Crystal & Space group & Functional & Spectral width of the indefinite-permittivity range [eV] & Mean ε2 over 800–2500 nm (interband only, no Drude term) \\
\hline
Mg$_2$ZnGa$_3$ & No. 69 & r2SCAN & 0.14 & 23 \\
SrMgCu$_2$Si$_2$ & No. 164 & r2SCAN & 0.00 & 16 \\
BaTaSe3 & P63/mmc & r²SCAN+rVV10 & 0.12 & 5.5 \\
Sr2Pt4GeSb3 & P-4m2 & r2SCAN & 0.00 & 29 \\
Sc$_4$Ni$_3$Cu & No. 123 & r2SCAN & 0.00 & 18 \\
Sc2PdAl & P4/mmm & r2SCAN & 0.00 & 28 \\
Y3Ag2Zn9 & Immm & r2SCAN & 0.00 & 46 \\
CaRh$_6$Zn$_5$ & No. 71 & r2SCAN & 0.00 & 27 \\
Y$_2$NiAuAl$_6$ & No. 99 & r2SCAN & 0.00 & 32 \\
CaMg2Ag3 & P4/mmm & r2SCAN & 0.00 & 34 \\
ScFe4B2 & Cmmm & r2SCAN & 0.00 & 47 \\
BaNi4Sb2 & R-3m & r2SCAN & 0.00 & 30 \\
Ca$_2$Au$_4$Ga$_3$Sb & No. 115 & r2SCAN & 0.00 & 34 \\
Hf$_3$Pd$_2$ZnAl$_3$ & No. 189 & r2SCAN & 0.00 & 43 \\
La$_2$IrPt$_3$Ga$_4$ & No. 115 & r2SCAN & 0.00 & 39 \\
ScCu$_4$ZnGa$_2$ & No. 166 & r2SCAN & 0.00 & 26 \\
LaMg$_8$ & No. 139 & r2SCAN & 0.00 & 67 \\
Ba2Cu5Ga4 & Fmmm & r2SCAN & 0.00 & 27 \\
Ba3Cu2Ga9 & Immm & r2SCAN & 0.00 & 38 \\
Mg$_2$Ni$_3$As & No. 194 & r2SCAN & 0.00 & 42 \\
Ba3Cu11 & Immm & r2SCAN & 0.00 & 35 \\
CoPd$_4$Cu & No. 123 & r2SCAN & 0.00 & 44 \\
Sr$_2$Mg$_3$Zn$_2$ & No. 12 & r2SCAN & 0.00 & 38 \\
Hf$_2$Ru$_3$Ir$_3$ & No. 47 & r2SCAN & 0.00 & 51 \\